Computed values

1. Mn_Cu substitutional defect at the (101) symmetric [010]-tilt grain boundary in θ-CuAl2, one solute per 0.92 nm² of boundary area: DFT-r2SCAN (remark: not checked against measurements; a lower structure of the clean boundary exists) segregation energy at the most stable site, relative to a substitutional site in bulk CuAl2 (negative = favorable segregation) -0.03 eV